{"compound": "IrRhNi₂Al₄", "space_group": "#166", "method": "PET-OMat-S (machine-learned potential)", "wavenumber of the lowest-lying optical phonon at the Brillouin zone centre (negative if imaginary) [cm-1]": 91.36}
{"compound": "Zn8SSe2Te5", "space_group": "Pmm2", "method": "PET-OMAD-S+D3(BJ) (machine-learned potential)", "wavenumber of the lowest-lying optical phonon at the Brillouin zone centre (negative if imaginary) [cm-1]": 30.29}